Q: What does GGA-PBE give for LiVSi2O6 (space group C2/c, no. 15)?
A: The calculated electronic band gap is 0.36 eV.

Task: estimate the DD-RSH-CAM with spin-orbit coupling result for CdZnS2 (space group Pmc2_1, no. 26).
Answer: calculated electronic band gap 3.25 eV

Task: estimate the r²SCAN result for LiTiIrO4 (space group Imma).
Answer: calculated electronic band gap 0.87 eV

Task: estimate the HSE result for Cs2Te2 (space group Pbam, no. 55).
Answer: calculated electronic band gap 1.83 eV

Task: estimate the r²SCAN result for half-Heusler NbFeBi.
Answer: calculated electronic band gap 0.84 eV

Q: What does r²SCAN give for CaTiS2 (space group R-3m, no. 166)?
A: The calculated electronic band gap is 0.30 eV.

Task: estimate the DD-r2SCANH result for grossular (Ca3Al2Si3O12).
Answer: calculated electronic band gap 8.98 eV

Q: What does HSEsol give for Rb2PdI6 (space group I4/m, no. 87)?
A: The calculated electronic band gap is 0.88 eV.

Q: What does HSE give for Cd2UO5 (space group C2/c, no. 15)?
A: The calculated electronic band gap is 3.91 eV.

Q: What does GGA-PBE give for tetragonal Ruddlesden-Popper Sr3Hf2O7?
A: The calculated electronic band gap is 3.68 eV.

Task: estimate the r²SCAN result for GdZnIn (space group P6_3mc, no. 186).
Answer: calculated electronic band gap 0.00 eV

Task: estimate the r²SCAN result for MgPt(CN)2 (space group R-3m).
Answer: calculated electronic band gap 0.00 eV

Task: estimate the r²SCAN result for KAgF3 (space group Pnma, no. 62).
Answer: calculated electronic band gap 0.30 eV

Task: estimate the r²SCAN result for LiCaAgC4 (space group C2, no. 5).
Answer: calculated electronic band gap 3.21 eV

Task: estimate the HSE result for Cd2OS (space group Pmn21).
Answer: calculated electronic band gap 0.85 eV

Task: estimate the HSE result for KAgF4 (space group I4/mcm).
Answer: calculated electronic band gap 3.86 eV